Simulation summary

Q: What does MACE-MPA-0 (machine-learned potential) give for VCr₂ in I4/mmm (remark: without LO-TO splitting)?
A: The highest Γ-point phonon frequency is 324 cm-1.

Task: estimate the PBEsol result for AgCuS in P63/mmc (remark: without LO-TO splitting).
Answer: highest Γ-point phonon frequency 240 cm-1

Q: What does LDA give for BeCdGeS3O in P1?
A: The computed minimum direct band gap is 1.750 eV.

Q: What does HSE06 give for CsRbKAt₃ in C2/m?
A: The E_f is -1.75 eV/atom.

Q: What does r2SCAN give for Sn₅GeSi₃C in Cm (at 1 GPa)?
A: The lowest ω_opt(Γ) (< 0 if imaginary) is 54.25 cm-1.

Q: What does OFR2 give for ZrTiSb₂ in R3̄m?
A: The cell volume per atom is 22.9 A^3/atom.

Q: What does HSE06 give for MgCdHgSeTe₂ in P1?
A: The highest Γ-point phonon frequency of the simulation cell is 263.9 cm-1 and the mixing enthalpy with respect to Cm Cd₂HgSeTe₂ and Cm Mg₂HgSeTe₂ is -5.879 meV per atom.

Task: estimate the PBEsol result for Ba₂AuSb in R3̄m (remark: without LO-TO splitting).
Answer: highest Γ-point phonon frequency 103 cm-1

Task: estimate the HSE06 result for ZrS2 in C2/m.
Answer: computed band-gap energy 1.80 eV
Experiment gives ZrS2 (phase not stated) a band gap of 1.7 eV (bulk).

Q: What does r²SCAN+D3(BJ) give for 1T-TiS2 in P-3m1 (+1.12% shear strain between [11-20] and [1-100]) (remark: without LO-TO splitting)?
A: The highest Γ-point phonon frequency is 380 cm-1.

Q: What does PBEsol give for WPt2Co in Cmmm?
A: The DOS within ~0.4 eV of EF is 1.046 states/eV per atom, the near-EF spin polarization is -52.58 %, the highest Γ-point phonon frequency of the simulation cell is 239.0 cm-1 and the max. atomic spin moment ms is 1.898 μ_B.

Task: estimate the HSE06 result for Ti₂TaAl₅ in I4/mmm (remark: doubtful: it includes the strain energy of another functional's geometry).
Answer: E_f -0.40 eV/atom

Task: estimate the PBEsol result for Mg₃CdO₄ in Cmmm.
Answer: CBM effective mass 0.27 m0

Q: What does HSE06 give for Nb₂TiMo in C2/m?
A: The DOS within ~0.2 eV of EF is 0.912 states/eV per atom and the mean Fermi speed is 5.419 10⁵ m/s.

Q: What does PBEsol give for cadmium germanium nitride in I4̄2d?
A: The cell volume per atom is 13.0 A^3/atom.

Q: What does HSE06 give for HfTaSi in Fmmm (remark: doubtful: it includes the strain energy of another functional's geometry)?
A: The E_f is -0.73 eV/atom.

Task: estimate the HSE06 result for CaPd₂Pt₂Ag in Imm2.
Answer: cell volume per atom 17.8 A^3/atom

Q: What does r2SCAN give for Ti₂IrSi₂ in Immm (remark: doubtful: the average over energy may be far from the value at the Fermi level itself, and can even change the other way)?
A: The DOS within ~0.4 eV of EF is 0.693 states/eV per atom.

Task: estimate the r2SCAN result for Li₂Pd₃O₄ in Immm.
Answer: reciprocal of the direction-averaged inverse hole effective mass 0.654 m0 and highest Γ-point phonon frequency of the simulation cell 596.6 cm-1

Q: What does PBEsol give for Ba3SrAg4Se6 in Cm (-0.5% biaxial strain in the (100) plane)?
A: The computed minimum direct band gap is 1.003 eV.

Q: What does HSE06 give for CdZn₃S₃Se in R3m (+3% shear strain between [0001] and [11-20]) (remark: without LO-TO splitting)?
A: The highest Γ-point phonon frequency is 336 cm-1.

Q: What does PBEsol give for Mg₄CuGa in I422 (-3% biaxial strain in the (100) plane)?
A: The lowest ω_opt(Γ) (< 0 if imaginary) is 106.3 cm-1.

Task: estimate the PBEsol result for MgAl₂ZrO₆ in P3̄m1 (remark: doubtful).
Answer: CBM effective mass 3.77 m0

Task: estimate the HSE06 result for Pb₃MgGeTe₅ in R3m (remark: doubtful).
Answer: CBM effective mass 0.15 m0